First-principles data

Within r2SCAN, Zn5In2S8 (I-4m2) is found to have an ordinary refractive index of 2.356 and a refractive index n$_c$ (E ∥ c) of 2.362. InNbTeO$_5$(TeO$_3$) (Pca2$_1$) was studied in r2SCAN, where its refractive index n$_a$ (E ∥ a) equals 2.245, its refractive index n$_b$ (E ∥ b) equals 2.134 and its refractive index n$_c$ (E ∥ c) equals 2.231. Nb$_2$FePdSn$_2$ (I$\bar{4}$2d) was studied in r2SCAN, where its ordinary refractive index equals 4.963 and its refractive index n$_c$ (E ∥ c) equals 4.931. LaMg2VN4 (Pmn21) was studied in r2SCAN, where its refractive index n$_a$ (E ∥ a) equals 2.526, its refractive index n$_b$ (E ∥ b) equals 2.341 and its refractive index n$_c$ (E ∥ c) equals 2.428. Ag$_2$SiS$_3$ (Cc) was studied in r2SCAN, where its refractive index n for polarisation along θ = 78° from z, φ = 180° from x equals 2.443, its refractive index n for polarisation along θ = 12° from z, φ = 0° from x equals 2.501 and its refractive index n$_b$ (E ∥ b) equals 2.541. Within r2SCAN, LaBiAl$_2$O$_6$ (Imm2) is found to have a refractive index n$_a$ (E ∥ a) of 2.244, a refractive index n$_b$ (E ∥ b) of 2.232 and a refractive index n$_c$ (E ∥ c) of 2.204. Within r2SCAN, HfSnSi$_2$O$_7$ (C2) is found to have a refractive index n for polarisation along θ = 1° from z, φ = 180° from x of 1.893, a refractive index n$_b$ (E ∥ b) of 1.963 and a refractive index n$_a$ (E ∥ a) of 2.008. Ga$_4$SnS$_7$ (Pc) was studied in r2SCAN, where its refractive index n$_b$ (E ∥ b) equals 2.285, its refractive index n for polarisation along θ = 65° from z, φ = 180° from x equals 2.387 and its refractive index n for polarisation along θ = 25° from z, φ = 0° from x equals 2.396.